Calculated properties

crystal  symmetry  theory  result
Fe3Co5  Im-3m  r2SCAN  unscreened Drude ħω_p 7.50 eV; lowest bulk plasmon energy 8.81 eV; −ε′/ε″ (633 nm) 0.03; percentage of solar radiation absorbed by an opaque slab 35 %; light transmittance τv of a 10 nm layer 25 %; average interband dielectric loss factor ε″ over the 800–2500 nm band 15
GeAs  I4mm  r2SCAN  unscreened Drude ħω_p 7.94 eV; smallest principal Drude plasma energy ħω_p 2.81 eV; lowest bulk plasmon energy 17.93 eV; onset of interband transitions 0.98 eV; percentage of solar radiation absorbed by an opaque slab 36 %; light transmittance τv of a 10 nm layer 15 %
Hf6Si2P  P-62m  r2SCAN  unscreened Drude ħω_p 2.56 eV; smallest principal Drude plasma energy ħω_p 1.71 eV; lowest bulk plasmon energy 18.50 eV; percentage of solar radiation absorbed by an opaque slab 43 %; light transmittance τv of a 10 nm layer 18 %; width of the energy range where the principal components of Re ε differ in sign 0.00 eV
Hf2Au8Al  Immm  r2SCAN  unscreened Drude ħω_p 4.46 eV; smallest principal Drude plasma energy ħω_p 2.71 eV; lowest bulk plasmon energy 12.23 eV; −ε′/ε″ (633 nm) 0.16; percentage of solar radiation absorbed by an opaque slab 40 %; light transmittance τv of a 10 nm layer 22 %
Ag7Zn2Ga3  P2/m  r2SCAN  unscreened Drude ħω_p 6.51 eV; smallest principal Drude plasma energy ħω_p 6.19 eV; lowest bulk plasmon energy 9.91 eV; −ε′/ε″ (633 nm) 1.6; percentage of solar radiation absorbed by an opaque slab 19 %; light transmittance τv of a 10 nm layer 25 %
Ir6In5B2  P-62m  r2SCAN  unscreened Drude ħω_p 3.46 eV; smallest principal Drude plasma energy ħω_p 2.75 eV; lowest bulk plasmon energy 14.12 eV; −ε′/ε″ (633 nm) 0.11; percentage of solar radiation absorbed by an opaque slab 44 %; light transmittance τv of a 10 nm layer 33 %
LaZnBi2  P4/nmm  r2SCAN+rVV10  unscreened Drude ħω_p 4.53 eV; smallest principal Drude plasma energy ħω_p 1.41 eV; lowest bulk plasmon energy 12.13 eV; percentage of solar radiation absorbed by an opaque slab 41 %; light transmittance τv of a 10 nm layer 17 %; width of the energy range where the principal components of Re ε differ in sign 0.50 eV
Pd4PtAu3  I4/mmm  r2SCAN  unscreened Drude ħω_p 5.65 eV; smallest principal Drude plasma energy ħω_p 5.34 eV; −ε′/ε″ (633 nm) 0.63; percentage of solar radiation absorbed by an opaque slab 30 %; light transmittance τv of a 10 nm layer 25 %; width of the energy range where the principal components of Re ε differ in sign 0.00 eV
D024 HfPd3  P6_3/mmc  r2SCAN  unscreened Drude ħω_p 2.91 eV; smallest principal Drude plasma energy ħω_p 2.72 eV; lowest bulk plasmon energy 9.84 eV; percentage of solar radiation absorbed by an opaque slab 47 %; light transmittance τv of a 10 nm layer 11 %; width of the energy range where the principal components of Re ε differ in sign 0.00 eV
ZrTiAg4  P4/mmm  r2SCAN  unscreened Drude ħω_p 2.85 eV; smallest principal Drude plasma energy ħω_p 2.20 eV; lowest bulk plasmon energy 10.68 eV; −ε′/ε″ (633 nm) 0.10; percentage of solar radiation absorbed by an opaque slab 46 %; light transmittance τv of a 10 nm layer 29 %
Pd4Pt4Al  I4/mmm  r2SCAN  unscreened Drude ħω_p 5.97 eV; smallest principal Drude plasma energy ħω_p 5.68 eV; lowest bulk plasmon energy 22.59 eV; −ε′/ε″ (633 nm) 0.93; percentage of solar radiation absorbed by an opaque slab 25 %; light transmittance τv of a 10 nm layer 23 %
YRh2Ga3  Cmcm  r2SCAN  unscreened Drude ħω_p 4.30 eV; smallest principal Drude plasma energy ħω_p 3.60 eV; lowest bulk plasmon energy 14.42 eV; −ε′/ε″ (633 nm) 0.46; percentage of solar radiation absorbed by an opaque slab 43 %; light transmittance τv of a 10 nm layer 38 %
Ti4IrAg  P4/mmm  r2SCAN  unscreened Drude ħω_p 3.30 eV; smallest principal Drude plasma energy ħω_p 2.51 eV; lowest bulk plasmon energy 11.27 eV; percentage of solar radiation absorbed by an opaque slab 41 %; light transmittance τv of a 10 nm layer 15 %; width of the energy range where the principal components of Re ε differ in sign 0.00 eV
SrZn3Al2  P6/mmm  r2SCAN  unscreened Drude ħω_p 5.34 eV; smallest principal Drude plasma energy ħω_p 5.22 eV; lowest bulk plasmon energy 12.58 eV; −ε′/ε″ (633 nm) 0.51; percentage of solar radiation absorbed by an opaque slab 31 %; light transmittance τv of a 10 nm layer 16 %
Sr2Pd4Ga3Sn  P-4m2  r2SCAN  unscreened Drude ħω_p 4.67 eV; smallest principal Drude plasma energy ħω_p 3.41 eV; lowest bulk plasmon energy 11.71 eV; −ε′/ε″ (633 nm) 1.4; percentage of solar radiation absorbed by an opaque slab 28 %; light transmittance τv of a 10 nm layer 41 %
Ti2NbMo  F-43m  r2SCAN  unscreened Drude ħω_p 6.14 eV; lowest bulk plasmon energy 10.15 eV; −ε′/ε″ (633 nm) 0.08; percentage of solar radiation absorbed by an opaque slab 38 %; light transmittance τv of a 10 nm layer 22 %; average interband dielectric loss factor ε″ over the 800–2500 nm band 33
Nb3InB2  P6_3/mmc  r2SCAN  unscreened Drude ħω_p 2.76 eV; smallest principal Drude plasma energy ħω_p 2.53 eV; lowest bulk plasmon energy 19.17 eV; percentage of solar radiation absorbed by an opaque slab 48 %; light transmittance τv of a 10 nm layer 24 %; width of the energy range where the principal components of Re ε differ in sign 0.00 eV
LiYPt2Ge2  P-3m1  r2SCAN  unscreened Drude ħω_p 5.89 eV; smallest principal Drude plasma energy ħω_p 4.31 eV; lowest bulk plasmon energy 15.88 eV; −ε′/ε″ (633 nm) 0.62; percentage of solar radiation absorbed by an opaque slab 38 %; light transmittance τv of a 10 nm layer 46 %
Ba2MgSbO6  Fm-3m  r2SCAN  unscreened Drude ħω_p 1.65 eV; lowest bulk plasmon energy 1.08 eV; width of the transparent region above the plasmon frequency 0.00 eV; percentage of solar radiation absorbed by an opaque slab 84 %; light transmittance τv of a 10 nm layer 98 %; average interband dielectric loss factor ε″ over the 800–2500 nm band 2.6
SrAuSn2  Cmcm  r2SCAN  unscreened Drude ħω_p 4.49 eV; smallest principal Drude plasma energy ħω_p 2.29 eV; lowest bulk plasmon energy 11.84 eV; percentage of solar radiation absorbed by an opaque slab 44 %; light transmittance τv of a 10 nm layer 30 %; width of the energy range where the principal components of Re ε differ in sign 0.00 eV
MgCuAu6  P4/mmm  r2SCAN  unscreened Drude ħω_p 7.48 eV; smallest principal Drude plasma energy ħω_p 7.20 eV; −ε′/ε″ (633 nm) 2.9; percentage of solar radiation absorbed by an opaque slab 22 %; light transmittance τv of a 10 nm layer 53 %; width of the energy range where the principal components of Re ε differ in sign 0.00 eV
Sr3Mg7Ga4  C2/m  r2SCAN  unscreened Drude ħω_p 3.33 eV; smallest principal Drude plasma energy ħω_p 3.05 eV; lowest bulk plasmon energy 11.32 eV; −ε′/ε″ (633 nm) 0.40; percentage of solar radiation absorbed by an opaque slab 36 %; light transmittance τv of a 10 nm layer 26 %
Y2Au4ZnSi3  P-4m2  r2SCAN  unscreened Drude ħω_p 4.89 eV; smallest principal Drude plasma energy ħω_p 4.58 eV; lowest bulk plasmon energy 15.11 eV; percentage of solar radiation absorbed by an opaque slab 43 %; light transmittance τv of a 10 nm layer 27 %; width of the energy range where the principal components of Re ε differ in sign 0.00 eV
MgRhAl4  Pmma  r2SCAN  unscreened Drude ħω_p 4.48 eV; smallest principal Drude plasma energy ħω_p 3.51 eV; lowest bulk plasmon energy 16.40 eV; percentage of solar radiation absorbed by an opaque slab 38 %; light transmittance τv of a 10 nm layer 12 %; width of the energy range where the principal components of Re ε differ in sign 0.00 eV